First-principles data

With DFT-HSE06, we obtain for a Si–Ta defect pair (Si_Hf–Ta_Hf) in baddeleyite-type hafnium oxide (global-minimum configuration found for each charge state) (remark: the supercell may bias an open shell's anisotropy; not checked against measurements) a Fermi level above EV at which the stable charge state changes between 0 and -1, for a hydrostatic volume change of -1.5% of 4.866 eV, a Fermi level above EV at which the stable charge state changes between 0 and -1, for a hydrostatic volume change of +1.5% of 4.663 eV, a Fermi level above EV at which the stable charge state changes between 0 and -1, with -2% biaxial strain in the (001) plane of 4.881 eV, a Fermi level above EV at which the stable charge state changes between 0 and -1, at -1% strain under uniaxial stress along [100] of 4.840 eV and a Fermi level above EV at which the stable charge state changes between 0 and -1, at +1% strain under uniaxial stress along [100] of 4.666 eV.